DFT results

| crystal | space group | method | result |
|---|---|---|---|
| Ca₃O₈P₂ | R3̄ | r2SCAN meta-GGA | electronic permittivity 3.03; lowest optical vibration 66 cm⁻¹; highest vibration at Γ, with the longitudinal shift 1196 cm⁻¹; polar coupling factor 1/ε∞ − 1/ε0 0.289 |
| Ag₄P₁₀Pb | R3m | r2SCAN meta-GGA | magnetic moment 0.00 μB per atom |
| RaAu | Pm-3m | DFT (PBEsol) | theoretical band gap 0.00 eV |
| CMgN₂ | I4̄m2 | r2SCAN meta-GGA | magnetic moment 0.00 μB per atom |
| B₂Ir₅Mg₂Zn | P4/mbm | DFT (PBEsol) | mean linear thermal expansion at 300 K in the full quasi-harmonic approximation by PBEsol 8.8 10⁻⁶/K; share of the other modes' expansion at 300 K that stiffening modes cancel, by PBEsol 0.0 % |
| Br₄Hg₇ | P2/m | r2SCAN+D4 | magnetic moment 0.00 μB per atom |
| CaSn2N2 | P-3m1 | r2SCAN meta-GGA | density 5.52 g/cm³; energy above competing phases 80 meV/atom |
| LiN₄Zr₃ | Pm3̄m | r2SCAN meta-GGA | formation energy -1.73 eV per atom |
| BiCoTh | F4̄3m | r2SCAN meta-GGA | volume 23.9 Å³ per atom |
| HgLi₂SnTe₄ | I4̄ | r2SCAN meta-GGA | electronic permittivity by r2SCAN 7.28 |
| B₂NTaZr | R3m | r2SCAN meta-GGA | formation energy -1.14 eV per atom |
| B2 LuZn | Pm3̄m | PBEsol with the coupling to phonons | Sommerfeld coefficient γ 5.68 mJ/(mol K²) |
| LaMo₂O₈Rb | P4/nnc | r2SCAN meta-GGA | formation energy -2.63 eV per atom |
| BiCdCs | P2₁3 | DFT (PBE) | formation energy -0.31 eV per atom |
| BaPb2BrF5 | P4/nmm | r2SCAN meta-GGA | formation energy -2.90 eV per atom |
| BaINSr | P2/m | HSE06 hybrid DFT | theoretical least direct gap 2.09 eV |